Ag4Cl2IBr (Fmm2) | HSE06 | ΔE vs. I4̄ order 1.576 meV/atom
NiTaNb₂W₄ (C2/m) | PET-OMat-S (machine-learned potential) (remark: without LO-TO splitting) | highest Γ-point phonon frequency 279 cm-1
Nb2MoS2Se4 (P3m1) | LDA (remark: doubtful: it includes the strain energy of another functional's geometry) | ΔEf -0.96 eV atom⁻¹
Ru₅Sn₂Si (I4/mmm) | BEEF-vdW | D(E) averaged from about 0.4 eV below to about 0.4 eV above EF 0.853 states/eV per atom | highest spin moment of any atom 0.502 μ_B
Ti4Mo3 (Cm) | EAM (force field) (remark: without LO-TO splitting) | highest Γ-point phonon frequency 310 cm-1
Sc₆SiC (P2/m) | MACE-MPA-0 (machine-learned potential) | cell volume per atom 21.8 A^3/atom
ordered Ga₀.₂Al₀.₈Sb₀.₂As₀.₈ (Imm2) | PET-OMAD-S (machine-learned potential) | cell volume per atom 23.9 A^3/atom
Yb2O2S (P-3m1), at 3 GPa | HSE06 (remark: doubtful) | conduction-band effective mass 0.49 mₑ